## ligand redistribution InCl3(g) + SiF4(g) → InCl2F(g) + SiClF3(g)
r2SCAN-D4//ωB97X-D3(BJ) results
remark: not checked against measurements; the saddle lies below the separated products; part of the path wasn't followed, so the barrier may be higher
transition-state enthalpy at 298 K (relative to the separated reactants, singlet path): 51.6 kJ/mol

## wurtzite GaN with Be on 8.33% of the cation sites and Si on 8.33% of the cation sites, stress-free, one quasi-random Ga40Be4Si4N48 cell, lowest unconstrained path found for polarization reversal in 48 formula units
LDA results
remark: not checked against measurements
switching barrier: 106.8 meV per formula unit

## Cl-doped amorphous In-Ga-O (one Cl_O, In:Ga = 1:5)
HSE06 results
remark: a learned potential made the glass; not checked against measurements; the sites that gave a value needn't be typical
standard deviation over sites of the Fermi level, counted upwards from the conduction band minimum, at which the ion takes two electrons and parts into a neutral O vacancy and a distant ion (charge +1): 0.30 eV

## HfZrO4 (Pc), La on Zr's site next to a vacancy of O, polar orthorhombic phase, Hf and Zr in alternate (001) planes, charge 0, spin 1/2, on the O site with 1 Hf and 2 Zr at a mean 2.11 Å, about C1 symmetry
PBEsol on HSE06 geometries results
net spin on all the Hf atoms: 0.28 electrons
net spin on all the La atoms: 0.19 electrons
net spin on all the O atoms: 0.33 electrons
net spin on all the Zr atoms: 0.21 electrons

## Si28B6P4O75 glass (a borophosphosilicate with Si, B and P in the atomic proportions 14:3:2), reaction P-O + CH3OH → P-OCH3 + H-O of one molecule with one P-O bond, one representative bond, r = 1.57 Å, attacked atom P (neighbors O ×4), leaving atom O (neighbors P ×1, Si ×1, bond angle 123°)
r2SCAN on r2SCAN+rVV10 geometries results
remark: the same calculation in r2SCAN+rVV10 missed its lab check on reaction energies; the glass is a bond-switching model
reaction energy (from the free gas and the empty glass, negative if favourable): 0.32 eV

## amorphous indium gallium zinc oxide with an atomic ratio of In:Ga:Zn = 1:2:1, metal with a share of the trapped electrons at an O vacancy (charge 0)
LAK on r2SCAN geometries results
remark: such values missed their lab check; a learned potential made the glass; some sites include a lasting rearrangement of the glass
size of the quadrupole coupling C_Q of ⁶⁷Zn (mean over 5 sites where that is Zn): 17.5 MHz
size of the quadrupole coupling C_Q of ⁶⁷Zn (lowest of 5 sites where that is Zn): 9.4 MHz
size of the quadrupole coupling C_Q of ⁶⁷Zn (highest of 5 sites where that is Zn): 28.8 MHz
scatter (1σ) of the size of the quadrupole coupling C_Q of ⁶⁷Zn (over 5 sites where that is Zn): 7.5 MHz
size of the quadrupole coupling C_Q of ⁷¹Ga (mean over 38 sites where that is Ga): 20.0 MHz
size of the quadrupole coupling C_Q of ⁷¹Ga (lowest of 38 sites where that is Ga): 6.7 MHz

## rhombohedral BaTiO3, Zn substituting for Ti, at the chemical-potential limit giving the lowest formation energy, Δμ(Zn) = -2.18 eV, Δμ(Ti) = -8.9 eV (elemental references)
r2SCAN with HSE06 band edges results
remark: not checked against measurements
formation energy with Fermi level at valence band top (charge 0): 2.46 eV
formation energy with Fermi level at valence band top (charge -2): 3.86 eV
formation energy with Fermi level in mid gap: -0.10 eV

## beta-Si3N4, B interstitial defect
HSE06 results
distance from the B atom to its nearest neighbour, Si (charge -4): 1.85 Å
distance from the B atom to its nearest neighbour, Si (charge -5): 1.80 Å

## Al2O3 on (001)-oriented Si, Al atom (bonded to 4 O at 1.73 to 1.86 Å; 4.3 Å from the defect's centre; 3.2 Å into the amorphous Al2O3 from the interface) at a Si dangling bond (backed by two Si and one O) (charge -1; 0.6 Å into the Si from the interface) in a stack
HSE06 results
remark: one small model of the interface
intrinsic-atomic-orbital (IAO) charge of Al (ground state): 1.37 e

## Ni3Al (Pm-3m), interstitial S, most stable site, S next to 6 Ni, S taken from H2S with release of H2
r2SCAN results
remark: not checked against measurements; run without spin, though r2SCAN would give the crystal moments
solution energy (without zero-point energy): 1.47 eV
solution energy (with zero-point energy): 1.42 eV

## RuTi (Pm-3m), Cl interstitial defect, at 1 bar Cl2, assuming no compound formation
RPBE on rescaled r2SCAN geometries results
remark: not checked against measurements
log10 of the solubility in Cl atoms per host atom (100 °C): -74.8
log10 of the solubility in Cl atoms per host atom (400 °C): -43.6
log10 of the solubility in Cl atoms per host atom (800 °C): -29.1

## gaseous Mo(OC6H5)(N(CH3)2)3
ωB97M-V//ωB97X-D3(BJ) results
ground-state spin multiplicity: 1

## Bi diffusion in the fcc Rh matrix, away from grain boundaries
r2SCAN results
remark: this method missed its lab check
migration barrier of the pair of substitutional Bi and a vacancy on Rh sites: 1.98 eV

## 3C-GaP, As substituting for Ga, charge -1, spin 1/2, about C3v symmetry, nucleus: Ga with 4 P at 2.35 to 2.36 Å, 6.97 Å from the atom with the most spin, mean of 3 alike
HSE06 results
net spin on the atom (in its Voronoi cell): 0.005 electrons
net s spin on the atom (in its PAW sphere): 0.002 electrons
net p spin on the atom (in its PAW sphere): 0.003 electrons

## diamond cubic Si (Fd-3m), Co interstitial defect, charge 0, spin 1/2, about D3d symmetry, nucleus: Co with 6 Si at 2.33 Å, part of the defect and with the most spin
PBEsol on HSE06 geometries results
remark: not checked against measurements; not HSE06's ground state; another electronic state than HSE06's; not a gapped ground state in this method
quadrupole coupling eQVzz/h of ⁵⁹Co: 1.54 MHz

## the aqueous cleavage of the Hf-O bond of HfF3-OHf(OH)3 (a cluster model of HfO2) by HF2⁻, 3 further explicit waters, etchant at 1 mol/L, a path on which the metal first binds the new group
PBE0-D3(BJ)/SMD//B3LYP-D4 results
remark: this method missed its lab check; the change with temperature is unreliable; the metal has fewer neighbors than in many solids, so may react far more easily than its film; the metal may hold too few waters; ωB97M-V's barriers on metals are below measured ones; forms with a further bridge, which can be much lower, were left out
log10 of the Eyring rate per bond in s⁻¹ (80 °C, 1 mol/L of etchant): 3.8

## SiH3Cl on Si-terminated TaSi2(10-12) with a preadsorbed N(CH3)2 density of 3.9 × 10¹⁴ cm⁻², cell cross-section 1.53 nm^2
optB88-vdW//rev-vdW-DF2 results
remark: the same calculation in rev-vdW-DF2 missed its lab check on clean surfaces; a pose with a barely broken bond is lower; an adsorbed state may be short-lived; it may split as it lands; it binds differently on the clean surface
change in adsorption energy from the clean surface (positive if weaker): 0.39 eV

## 2H-MoTe2 (space group P63/mmc) with N replacing 1.56% of the Te atoms (4.1×10²⁰ cm⁻³), periodically doped bulk layered solid, neutral dopants, cell held at the pristine r2SCAN+rVV10 size and shape, no spin-orbit interaction
TASK on r2SCAN+rVV10 geometries results
remark: not checked against measurements; its carriers are neither clearly free nor bound; the valence band edge is ill-defined
shift on doping of the lowest level into which the valence band edge splits (minority spin): -0.244 eV
spectral weight of the lowest level into which the valence band edge splits (minority spin): 46 %
shift on doping of the second-lowest level into which the valence band edge splits (minority spin): 0.327 eV
spectral weight of the second-lowest level into which the valence band edge splits (minority spin): 50 %

## α-cristobalite SiO2(101) with 4.9 single silanols per nm², reaction O-VO(OiPr)2* → O-VHO(OiPr)* + Me2C=O (β-hydride elimination; following O-H* + VO(OiPr)3 → O-VO(OiPr)2* + iPrOH; the grafted V is bonded to one O of the surface), 1.63 nm² cell
r2SCAN+rVV10 results
Bader charge of the reacting V atom at the transition state: 2.15 e
Bader charge of the reacting C atom at the transition state: 0.96 e
Bader charge of the reacting O atom at the transition state: -1.25 e
Bader charge of the reacting H atom at the transition state: -0.37 e

## H2O* → OH* + H* on Cp-precovered Ru(0001) (1.9 Cp/nm²), cell cross-section 1.59 nm^2
RPBE//rev-vdW-DF2 results
remark: any barrier to entering the layer is left out
energy of the transition state relative to the gas-phase reactant: 0.74 eV

## hydrogen-terminated Si(001)-2×1 surface, in-plane strain +1.5% (positive = tensile), neutral Te atom on Si's site, periodic surface cell, 2.44 nm²
HSE06-D3(BJ)//r2SCAN+rVV10 results
remark: r2SCAN+rVV10 missed its lab check; its electronic state is in doubt
segregation energy from the ninth atomic layer to the top atomic layer (negative if favourable): -0.75 eV
segregation energy from the ninth atomic layer to the second atomic layer (negative if favourable): -0.35 eV
segregation energy from the ninth atomic layer to the third atomic layer (between the dimer rows) (negative if favourable): 0.00 eV
segregation energy from the ninth atomic layer to the fourth atomic layer (between the dimer rows) (negative if favourable): 0.01 eV
segregation energy from the ninth atomic layer to the fourth atomic layer (under a dimer row) (negative if favourable): 0.07 eV
segregation energy from the ninth atomic layer to the sixth atomic layer (negative if favourable): -0.01 eV

## bond-breaking step that turns adsorbed CH3C(CH)C(CH)CH3 into adsorbed CH3C(C)C(CH)CH3 plus hydrogen adatom on Al/Ru-terminated RuAl(110)
optB88-vdW//rev-vdW-DF2 results
remark: the same calculation in rev-vdW-DF2 missed its lab check
activation barrier from the adsorbed reactant: 0.15 eV

## H transfer from adsorbed CHOH to the Mo/Si-terminated tetragonal MoSi2(110) surface to give HCO* and H*
harmonic transition-state theory on r2SCAN+rVV10//rev-vdW-DF2 results
remark: the same calculation in rev-vdW-DF2 missed its lab check on barriers
log10 of the forward rate constant in s⁻¹ (200 °C): 9.4
log10 of the forward rate constant in s⁻¹ (300 °C): 10.0
log10 of the forward rate constant in s⁻¹ (400 °C): 10.4
log10 of the backward rate constant in s⁻¹ (300 °C, per site at unit coverages): 0.0

## bare α-Al2O3(0001), recoil ejection of O from the surface, θ = 50° from the outward normal, φ random over open azimuths, O with 3 O-Al surface bonds sitting 0.14 Å beneath the highest atom, 1.37 nm² cell, T = 0 K
r2SCAN molecular dynamics results
remark: not checked against measurements
outward kinetic energy left to the O once it has escaped (estimated after a recoil of 15.08 eV): 1.40 eV
outward kinetic energy left to the O once it has escaped (estimated after a recoil of 16.24 eV): 2.72 eV
outward kinetic energy left to the O once it has escaped (estimated after a recoil of 20.96 eV): 5.83 eV

## amorphous MgSiO3, one Ar atom
r2SCAN+rVV10 results
remark: not checked against measurements; a learned potential made the glass
solution energy at the lowest site (from the free gas, negative if bound, median over 5 cells): 0.26 eV
solution energy at the lowest site with zero-point energy (from the free gas, negative if bound, median over 5 cells): 0.29 eV

## dissociation of adsorbed cyclo[CH2CH2CH2CH2CH2CH2] into cyclo[CH2CH2CH2CH2CH2CH]* and H* on Ir(100)
rev-vdW-DF2 results
remark: this method missed its lab check
activation barrier from the adsorbed reactant: 0.36 eV
energy of the transition state relative to the gas-phase reactant: -0.37 eV

## hexagonal GaN, Ga vacancy paired with Sc substituting for Ga, charge -2, spin 1/2, about C1 symmetry, nucleus: Ga with 4 N at 1.92 to 1.96 Å, 1.92 Å from the atom with the most spin, the higher in isotropic coupling's size of 2 such
HSE06 results
quadrupole coupling eQVzz/h of ⁶⁹Ga: 14.1 MHz
field-gradient asymmetry η: 0.20
net spin on the atom (in its Voronoi cell): -0.005 electrons
net s spin on the atom (in its PAW sphere): -0.006 electrons
net p spin on the atom (in its PAW sphere): -0.011 electrons
net d spin on the atom (in its PAW sphere): 0.009 electrons

## amorphous indium gallium zinc oxide with an atomic ratio of In:Ga:Zn = 1:3:2, 14 non-hydroxyl O atoms (those within 4 Å of the defect) at interstitial H (charge +1; as a hydroxyl; nearest metals Zn at 2.3 Å, In at 2.6 Å, Ga at 2.8 Å, Zn at 2.9 Å and Ga at 2.9 Å)
r2SCAN results
remark: not checked against measurements; a learned potential made the glass; includes a lasting rearrangement of the glass; without the cell's charged background, about 0.2 eV higher per unit of positive charge
mean initial-state O 1s binding-energy shift (relative to the same atoms without the defect): -0.08 eV

## NiSi (Pnma), Pt_Ni-H_i pair, MnP-type structure, 96-site supercell, separation 2.18 Å, 1 shared host neighbour, H with 2 Ni and 2 Si neighbours
r2SCAN results
change in the relaxation volume on pairing: 0.6 Å³
largest displacement of a host atom: 0.21 Å
Bader charge of Pt: -1.54 e
shortest Pt-Si distance: 2.39 Å
displacement of Pt off the lattice site: 0.07 Å
Bader charge of H: -0.39 e

## inward hopping of O at the Al termination of NiAl(100), θ_O = 10.6 nm⁻² (7 atoms/cell), least-bound adatom, IS: lowest on-surface minimum, FS: lowest subsurface minimum at depth ≤ 2.15 Å, rest of the adlayer still adsorbed
rev-vdW-DF2 results
remark: not checked against measurements; the layer reconstructs the surface, and other reconstructions may be lower; metastable, as a structure with a displaced host atom lies lower; a whole plane shifted sideways, so it may depend on the slab's size; the saddle leads to a state with a displaced host atom
overall barrier (without zero-point energy): 1.49 eV

## Sb2Te3, Te recoil, tetradymite structure, 3-fold coordinated by Sb, 140-atom supercell at 0 K, r2SCAN+rVV10 lattice constants, recoil ~3° from [11-20] and 42° from a bond direction, impact parameter 0.2 Å with the Te atom 4.3 Å ahead, single trajectory at 8.29 eV recoil energy
r2SCAN molecular dynamics results
kinetic energy of the struck atom (at 8.04 fs): 8.13 eV
kinetic energy of the struck atom (at 11.25 fs): 7.97 eV
kinetic energy of the struck atom (at 17.78 fs): 7.46 eV
kinetic energy of the struck atom (at 24.56 fs): 6.68 eV
kinetic energy of the struck atom (at 35.59 fs): 5.28 eV
kinetic energy of the struck atom (at 52.42 fs): 4.03 eV

## interstitial H near the interface of Al2O3 on Ge(001), 0.3 Å into the Ge from interface 2, the lower (001) face of Ge against Al2O3, bonded to 1 O at charge +1, bonded to 1 O at charge -1
HISS results
remark: one site in one model; shallow levels aren't counted; the H stays a proton, with its electrons on the stack's own atoms; its depth differs with its charge
stable charge with the Fermi level at the VBM of Ge: 1 e
stable charge with the Fermi level at the CBM of Ge: -1 e